DFT results

* Zr₉BiTe₁₇ (space group P3m1): r2SCAN density ρ 6.13 g cm⁻³, formation energy with respect to competing phases 28 meV/atom, energy of cohesion 4.41 eV/atom, density of states at the Fermi energy 0.21 per eV per atom
* HoErReB6 (space group Pbam): r2SCAN+rVV10 density ρ 10.19 g cm⁻³, formation energy with respect to competing phases -7 meV/atom, density of states at the Fermi energy 0.19 per eV per atom
* BaTl₂SiS₄ (space group P2₁/c): r2SCAN+rVV10 density ρ 5.37 g cm⁻³, formation energy with respect to competing phases 9 meV/atom, energy of cohesion 4.19 eV/atom
* LiGdAg₂Ir₂S₆O₂₄ (space group Cc): r2SCAN density ρ 5.00 g cm⁻³, formation energy with respect to competing phases 17 meV/atom, energy of cohesion 4.54 eV/atom